r2SCAN meta-GGA predicts that B at the coincidence interface of Cu(111) with Al-terminated α-Al2O3(0001) (one solute atom per 0.72 nm², matched at 13:4 surface cells, rotated by 13.9°, Al2O3 strained by -4.2% and -4.2%) (remark: this method missed its lab check; an idealized interface, with no sites tried inside the Al2O3; the cell's two interfaces act on each other across the thin layer; a lower, rearranged form isn't counted; the fracture surfaces are metastable) has a Rice-Wang strengthening energy per solute atom (positive = strengthening, negative = embrittling), solute remaining on the Cu surface of 1.12 eV and a solute-induced change in work of separation, with the solute on the Cu side after fracture of 0.25 J/m2.
r2SCAN+rVV10 predicts that titanium-doped HfO2 in the polar Pca2_1 phase, Ti on 12.5% of cation sites ((111) film, +2% biaxial strain, Hf28Ti4O64 SQS cell, homogeneous polarization switching via Pbcm with O crossing the cation planes) has a mean anion–cation relative displacement of 0.803 angstrom and a path-averaged Z* per anion of -2.05 e.
HSE06-D3(BJ)//r2SCAN+rVV10 with a ωB97M-V cluster correction predicts that the etch step (*NH)SiF3 + HCl(g) → *NH2 + SiClF3(g) (HCl breaking the last Si-N back bond) on low-cristobalite SiO2(101) carrying 4.9 single silanol (≡Si–OH) sites per nm² (1.63 nm² supercell) (remark: not checked against measurements; the reference surface relaxed to a lower form) has a pre-reaction adsorption energy (negative = favorable) of -0.40 eV, a reaction energy from separated reactants to separated products of 0.06 eV, an energy of the adsorbed products relative to the separated reactants of -0.25 eV and a desorption energy of the gas-phase product of 0.31 eV.
LAK on r2SCAN geometries predicts that a Ga atom (bonded to 5 O; 3.21 Å from the defect) at an O vacancy holding one H (charge -1; as H on metal; the missing O was bonded to 2 In and 2 Ga; nearest metals Ga at 1.6 Å, Ga at 1.7 Å, In at 2.5 Å, In at 2.9 Å and In at 3.5 Å) in amorphous 3:2:1 indium-gallium-zinc oxide (remark: such values missed their lab check; a learned potential made the glass; metals trap two of the electrons, and in HSE06 such forms are almost never as stable as charge +1; includes a lasting rearrangement of the glass) has a nuclear quadrupole coupling constant C_Q of ⁷¹Ga of 5.9 MHz.
r2SCAN meta-GGA predicts that an In atom (bonded to 6 O; 2.60 Å from the defect) at interstitial H (charge +1; as a hydroxyl; nearest metals Zn at 2.4 Å, Zn at 2.5 Å, Zn at 2.5 Å, In at 2.6 Å and Zn at 2.6 Å) in amorphous In-Zn oxide (In:Zn = 1:2) (remark: such values missed their lab check, which had only other elements; a learned potential made the glass) has a C_Q(¹¹⁵In) of 177 MHz and a quadrupole asymmetry parameter η of 0.56.
r2SCAN+rVV10 gives polar o-Hf0.75Zr0.25O2 with 12.5% of the cations replaced by Y and 3.12% of the O sites left vacant as compensation (σ = 0, Hf21Zr7Y4O62 SQS (one configuration), homogeneous P reversal through Pbcm, O anions traversing the metal planes) (remark: not checked against measurements) a polarization reversal barrier of 174.8 meV per formula unit, a total energy change on polarization reversal with the dopant configuration frozen of 20.3 meV per formula unit and a spontaneous polarization Ps (half the switched charge along c) of 70.4 μC/cm².
PBEsol ΔSCF on r2SCAN+rVV10 geometries gives a C atom (in C8H21N3Ta; bonded to 3 H and C; one of 5 alike) of the adsorbed product of the step N-Ta(NtBu)(NEt2)2* + NH3 → N-Ta(NtBu)(NH2)(NEt2)* + HNEt2 (earlier: Ta(NtBu)(NEt2)3 binds at N-H and loses NEt2 as HNEt2) on β-Si3N4(0001) with 6.0 NH2 and 6.0 NH per nm² (coverage 0.67 per nm²) (remark: not checked against measurements; the product may have lower forms) a core-level C 1s binding-energy shift (relative to C bonded to 3 H and C in gaseous Ta(NtBu)(NEt2)3, C-C 1.53 Å) of -0.70 eV.
r2SCAN meta-GGA predicts that Nb on W's site next to interstitial H in 2H-WS2 (P63/mmc) (2H polytype, at the measured lattice, charge 0, C2v symmetry, atom: the defect's H, with 2 W and 1 Nb as neighbours) has a highest single-atom vibrational wavenumber with all other atoms frozen of 1614 1/cm, an Einstein wavenumber along the intermediate principal axis (all other atoms fixed) of 1589 1/cm and a lowest vibrational wavenumber from the single-atom partial Hessian (all other atoms frozen) of 748 1/cm.
r2SCAN meta-GGA gives an extra Ir atom in amorphous Al2SiO5 (charge +2, mean over cells' lowest sites) (remark: a learned potential made the glass) a Bader charge on the Ir atom of 0.97 e and a N↑ − N↓ of 1 μ_B.
r2SCAN meta-GGA gives diffusion of the pair of substitutional B and a vacancy on Si sites along the (211) twin boundary in C11b WSi2 (remark: not checked against measurements) a migration barrier along [1-20] of 1.75 eV, a migration barrier along [21-5] of 1.75 eV and a lowest-direction migration energy relative to bulk of 1.05 eV.
optB86b-vdW on r2SCAN geometries gives yttrium diffusion by exchange with a vacancy in rhodium aluminide (Pm-3m) (replacing aluminum, with an aluminum-site vacancy as its partner) (remark: the same calculation in r2SCAN missed its lab check; an upper bound) an activation energy of diffusion at a fixed vacancy concentration of 1.74 eV.
r2SCAN meta-GGA predicts that an O atom (bonded to 3 In and 1 Zn; 3.28 Å from the defect) at interstitial H (charge +1; as a hydroxyl; nearest metals Zn at 2.4 Å, In at 2.6 Å, In at 2.7 Å, In at 2.7 Å and Zn at 3.0 Å) in indium zinc oxide (amorphous, 2 In per 1 Zn) (remark: such values missed their lab check; a learned potential made the glass; includes a lasting rearrangement of the glass) has a ¹⁷O quadrupolar coupling constant C_Q of 2.63 MHz and a quadrupole asymmetry parameter η of 0.83.
r2SCAN+rVV10 gives atomic C on a single SnS2 sheet (1T polytype, isolated adatom) a d_min(adatom–S) at the saddle point of the lowest-energy hopping path of 1.70 angstrom, a height above the topmost atom of the clean surface at the saddle point of the lowest-barrier hop of 0.76 angstrom, a Bader charge at the transition state for the most favourable hop of -0.39 e and an abs(ms) of the adatom from Hirshfeld partitioning, saddle point of the lowest-barrier hop of 0.50 μ_B.
HSE06-D3(BJ)//r2SCAN+rVV10 gives the reaction GeH3SiH3(g) + H* → GeH3* + SiH4(g) (exchange with a surface group; the molecule's Ge atom gives one of its own H atoms to the leaving group, and takes the surface's) at a surface Ge atom next to Si on 2×1-reconstructed silicon (001) surface passivated with hydrogen (2.36 nm² surface cell) (remark: not checked against measurements) an adsorption energy prior to reaction (negative values indicate binding) of -0.53 eV, a reaction energy from separated reactants to separated products of -0.50 eV, a ΔE (separated reactants → adsorbed products, before desorption) of -0.82 eV and a desorption energy of the gas-phase product of 0.31 eV.
r2SCAN+rVV10 gives the ligand transfer O* + CF4 → O-CF3* + F*, which hands F to a top Y atom (originally bonded to 5 O) on clean Y2O3(111) surface of the bixbyite phase (surface unit cell of 1.94 nm²) (remark: not checked against measurements; the ligand ends on another atom) a product energy with respect to the separated reactants of -3.43 eV.
r2SCAN with HSE06 band edges gives an interstitial molybdenum atom in InAlP2 (P-4m2) (remark: a lower state may be missing; a charge may not be stable) a q_max (stable charge states) of 3 e.